r2SCAN+rVV10 run on rhombohedral Cs2La2AsS2 (space group R-3m, #166) finished: interlayer sliding barrier = 0.01 meV/Å², barrier height for layer gliding (at the higher-barrier gap where there are two) = 0.01 meV/Å²
r2SCAN+rVV10 run on rhombohedral Pb3Ir2Te3 (space group R-3, #148) finished: ΔEf = -0.29 eV per atom
r2SCAN run on Sc6Ta2C7 (space group Fm-3m) finished: ΔEf = -0.70 eV per atom
r2SCAN+D4 run on monoclinic ThI2Br2 (space group C2/m, #12) finished: magnetic moment per atom = 0.00 μB/atom